DFT results

## bare AlAs (110) surface, reaction H2S(g) → SH* + H* (dissociative adsorption; SH goes to the Al atom and H to the As atom) at two bonded surface atoms (bare Al and bare As), in-plane supercell area of 1.36 nm²
r2SCAN+rVV10 results
post-reaction bond distance R(S-Al) of the newly formed bond: 2.21 Å
post-reaction bond distance R(H-As) of the newly formed bond: 1.51 Å